RuSrSi2 (P21/m, no. 11)
functional: DFT-r2SCAN
electron occupation of the 4d subshell per ruthenium atom: 7.7
occupied Ru 4d band center relative to the Fermi level: -2.49 eV
electron occupation of the 3p subshell per silicon atom: 3.0
occupied Si 3p band center relative to the Fermi level: -3.10 eV

InRbPo2 (I4/mcm, no. 140)
functional: r²SCAN+rVV10
electron occupation of the 4p subshell per rubidium atom: 6.0
VBM-referenced center of mass of the occupied Rb 4p partial DOS: -11.17 eV
electron occupation of the 5s subshell per indium atom: 1.2
VBM-referenced center of mass of the occupied In 5s partial DOS: -4.99 eV
electron occupation of the 5p subshell per indium atom: 1.7
VBM-referenced center of mass of the occupied In 5p partial DOS: -3.66 eV

Ti4Nb4Mo (I4/mmm)
functional: DFT-r2SCAN
electron occupation of the 3d subshell per titanium atom: 2.8
occupied Ti 3d band center relative to the Fermi level: -1.29 eV
electron occupation of the 4d subshell per niobium atom: 4.4
occupied Nb 4d band center relative to the Fermi level: -1.67 eV
electron occupation of the 4d subshell per molybdenum atom: 5.5
occupied Mo 4d band center relative to the Fermi level: -1.77 eV

Mg2NbMoO6 (R3)
functional: r²SCAN+U
electron occupation of the 4d subshell per niobium atom: 2.5
VBM-referenced center of mass of the occupied Nb 4d partial DOS: -5.17 eV
electron occupation of the 4d subshell per molybdenum atom: 4.1
VBM-referenced center of mass of the occupied Mo 4d partial DOS: -2.58 eV
electron occupation of the 2p subshell per oxygen atom: 5.1
VBM-referenced center of mass of the occupied O 2p partial DOS: -3.64 eV

PdMnAs6 (C2/m, no. 12)
functional: DFT-r2SCAN
electron occupation of the 3d subshell per manganese atom: 5.7
occupied Mn 3d band center relative to the Fermi level: -3.10 eV
electron occupation of the 4d subshell per palladium atom: 9.0
occupied Pd 4d band center relative to the Fermi level: -4.35 eV
electron occupation of the 4s subshell per arsenic atom: 1.7
occupied As 4s band center relative to the Fermi level: -11.39 eV

CaSO3 (Ama2)
functional: DFT-r2SCAN
electron occupation of the 3p subshell per sulfur atom: 2.1
VBM-referenced center of mass of the occupied S 3p partial DOS: -5.45 eV
electron occupation of the 2p subshell per oxygen atom: 5.0
VBM-referenced center of mass of the occupied O 2p partial DOS: -3.64 eV

Sc3Se (Pnma, no. 62)
functional: DFT-r2SCAN
electron occupation of the 3d subshell per scandium atom: 1.9
occupied Sc 3d band center relative to the Fermi level: -1.25 eV
electron occupation of the 4p subshell per selenium atom: 4.7
occupied Se 4p band center relative to the Fermi level: -5.28 eV

Be3Ni2Co (Cmmm, no. 65)
functional: DFT-r2SCAN
electron occupation of the 3d subshell per cobalt atom: 7.9
occupied Co 3d band center relative to the Fermi level: -1.67 eV
electron occupation of the 3d subshell per nickel atom: 8.8
occupied Ni 3d band center relative to the Fermi level: -2.30 eV